{"compound": "Zn₃TeS₂", "space_group": "Cc", "method": "r2SCAN", "remark": "signs depend on the cell's orientation", "piezoelectric tensor component e31 [C/m2]": 0.02, "piezoelectric tensor component e32 [C/m2]": 0.02, "piezoelectric tensor component e33 [C/m2]": 0.01, "piezoelectric tensor component e35 [C/m2]": 0.00}
{"compound": "FeSr₃SbO₇", "space_group": "I4mm", "method": "r2SCAN+U and HSE06", "remark": "signs depend on the cell's orientation", "piezoelectric tensor component e15 [C/m2]": -0.68, "piezoelectric tensor component e31 [C/m2]": -0.15, "piezoelectric tensor component e33 [C/m2]": -1.47}